compound	symmetry	system	functional	remark	result
GaInAuCa	No. 12	(110) surface, 8.2 Å thick	r²SCAN+D4	doubtful: it includes the strain energy of another functional's geometry	surface energy per unit area 1.0 J/m^2
Cu2Ru3TaTi4	No. 160	(11-20) surface, 6.5 Å thick	GGA-PBEsol	-	D(E) averaged from about 0.2 eV below to about 0.2 eV above EF 0.912 states/eV per atom
Al4Rh3	No. 166	-	HSE06	doubtful: it includes the strain energy of another functional's geometry	E_f -1.1 eV per atom
NbMgCaN3	No. 5	-	SevenNet-0 (machine-learned potential)	doubtful: the cell and its end members may not have kept one structure	enthalpy of mixing ΔH_mix from the C2/c end members Ca2NbN3 and Mg2NbN3 56.52 meV/atom
Pt2SrGe	No. 194	(10-10) surface, 11.3 Å thick	MACE-MPA-0 (machine-learned potential)	doubtful: the cell's symmetry or starting geometry may have kept it from a lower structure	surface energy per unit area 1.2 J/m^2
Ga2Ag3Au8	No. 65	(110) surface, 7.0 Å thick	GGA-PBEsol	-	surface energy per unit area 0.9 J/m^2
Ag2MgSiSSe3	No. 8	gold substitutional on silver, 1 out of 8	HSE06	-	calculated largest energy gap near the Fermi level 1.912 eV; calculated highest occupied to lowest unoccupied eigenvalue gap 1.912 eV
Y5La3S8	No. 166	selenium substitutional on sulfur (next to 2 La and 4 Y), 1 out of 16	GGA-PBEsol	-	D(E) averaged from about 0.4 eV below to about 0.4 eV above EF 0.482 states/eV per atom